Simulation summary

The reaction MoOF4 → MoOF3* + F* at a full inhibitor layer of bis(dimethylamino)dimethylsilane (bound by SiMe2(NMe2)2 + H* → SiC4H12N* + C2H7N; 1.8 per nm²) on non-crystalline Al$_{2}$O$_{3}$ with 7.2 surface OH groups per square nanometer (1.11 nm² cell, gas at 10 Pa) was studied in transition-state theory on r²SCAN+rVV10 (remark: not checked against measurements; from a constrained structure, not a true saddle; one patch of a glass that a learned potential made; the slab has a lower form; the top may be a constrained point on the way into the layer; with estimated vibrations), where its log10 of the prefactor of the reaction from the adsorbed state in s⁻¹ at 400 °C equals 13.2 and its log10 of the rate constant from the adsorbed state in s⁻¹ at 400 °C equals 4.9.
An O atom (bonded to 1 In and 2 Zn at 1.96 to 2.06 Å) in reduced-density amorphous InGaZnO$_{4}$ (ρ = 5.53 g cm⁻³) (defect-free, quenched sample 6) was studied in HSE06 on r²SCAN geometries (remark: such values missed their lab check; a learned potential made the glass), where its C_Q(¹⁷O) equals 4.49 MHz.
Within scalar-relativistic r²SCAN, an isolated pair of neutral V and Kr atoms (lowest electronic state found, positive if the Kr end is positive) is found to have an electric dipole moment at an internuclear distance of 1.2 Å of -0.33 D, an electric dipole moment at an internuclear distance of 1.3 Å of -0.40 D, an electric dipole moment at an internuclear distance of 1.4 Å of -0.46 D, an electric dipole moment at an internuclear distance of 1.5 Å of -0.21 D, an electric dipole moment at an internuclear distance of 1.6 Å of 0.11 D and an electric dipole moment at an internuclear distance of 1.8 Å of 0.83 D.
Within harmonic transition-state theory on optB88-vdW//rev-vdW-DF2, the reaction Ti(Cp)* + H* → Ti* + CpH* on Si-terminated TiSi(210) (axes b < c < a) (remark: the same calculation in rev-vdW-DF2 missed its lab check on barriers; a lower minimum lies just before the saddle; only an estimate, as no saddle converged) is found to have a log10 of the forward rate constant in s⁻¹ at 200 °C, per site at unit coverages of -16.0, a log10 of the forward rate constant in s⁻¹ at 300 °C, per site at unit coverages of -10.7 and a log10 of the forward rate constant in s⁻¹ at 400 °C, per site at unit coverages of -7.1.
CH$_{3}$C* + O* → CH$_{2}$C* + OH* on Mo(111) was studied in rev-vdW-DF2 (remark: this method missed its lab check), where its E$_{TS}$ − E$_{IS}$, with the reactants adsorbed separately as the initial state equals 0.95 eV.
Within rev-vdW-DF2, Ru substituting for one Si atom at a depth of 2.5 Å in Ni/Si-terminated NiSi(111) (axes b < a < c, Ru relaxes off the site) (remark: this method missed its lab check on pure metals; a whole plane shifted sideways, so it may depend on the slab's size) is found to have an energy to replace one silicon atom with ruthenium using the elemental solids as reservoirs of 1.94 eV and a segregation energy relative to the equivalent site 4.9 Å below the surface (negative if this site is favored) of -0.53 eV.
A vacancy of Ga next to interstitial H in β-Ga2O3 (C2/m) (charge -1, spin 1/2, on the Ga site with 4 O at a mean 1.84 Å, about Cs symmetry, nucleus: Ga with 6 O at 1.95 to 2.05 Å, part of the defect, 3.66 Å from the atom with the most spin) was studied in DD-PBE0 on HSE06 geometries (remark: the isotropic part lacks core polarization), where its ⁶⁹Ga isotropic hyperfine coupling equals -1.60 MHz and its dipolar hyperfine coupling T(⁶⁹Ga) (A∥ = A$_{iso}$ + 2T) equals 0.39 MHz.
Within DFT-HSE06, interstitial C next to interstitial O in 4H-SiC (P63mc) (4H polytype, charge -1, spin 1/2, about Cs symmetry, nucleus: C with 4 Si at 1.84 to 1.91 Å, 2.74 Å from the atom with the most spin, mean of 2 alike) is found to have a principal ¹³C hyperfine coupling constant of smallest magnitude of 27.7 MHz, a ¹³C hyperfine principal value A$_{2}$ (intermediate in magnitude) of 27.7 MHz, a ¹³C hyperfine principal value A$_{zz}$ (largest in magnitude) of 35.7 MHz and a core-polarization contribution to the ¹³C isotropic hyperfine coupling constant of -1.89 MHz.
An O atom (neighbours Ga at 1.85 Å (which has 4 O), In at 2.10 Å (5 O), In at 2.17 Å (5 O); 2.63 Å from the defect) at an O vacancy holding one H (charge +1; as H on metal; the missing O was bonded to 2 In and 2 Zn; nearest metals Zn at 1.8 Å, Zn at 2.0 Å, In at 2.3 Å, In at 2.6 Å and Ga at 3.4 Å) in In-Ga-Zn oxide (amorphous, 2:1:1 metal atomic ratio) was studied in LAK on r²SCAN geometries (remark: such values missed their lab check; a learned potential made the glass), where its C_Q(¹⁷O) equals 5.73 MHz and its asymmetry parameter η of the electric field gradient tensor equals 0.48.
Within r²SCAN+rVV10, monoclinic Hf$_{0.5}$Zr$_{0.5}$O$_{2}$, space group P21/c, doped with calcium (3.12% of cation sites) and containing 1.56% compensating oxygen vacancies (clamped to the polar phase's (001) plane at -1% biaxial strain, in its own lowest orientation, one quasi-random Zr16Hf15CaO63 cell) is found to have a mean atomic charge of Ca from Bader analysis of 1.57 e, a mean atomic charge of Hf from Bader analysis of 2.71 e, a mean atomic charge of Zr from Bader analysis of 2.68 e and a mean atomic charge of O from Bader analysis of -1.35 e.
Within PBE0-D3(BJ)//ωB97X-D3(BJ), gas-phase negative ion formation via e⁻ + AlH$_{2}$(NCO) → AlH(NCO) + H⁻ (remark: not checked against measurements) is found to have a thermochemical threshold at 0 K of 2.80 eV.
the reaction TiCl$_{4}$* + H* → TiCl$_{3}$* + HCl* on Al-terminated γ-TiAl(110) was studied in rev-vdW-DF2 (remark: this method puts whole depositions too far uphill), where its ΔE of reaction with adsorbates at infinite separation equals 2.12 eV.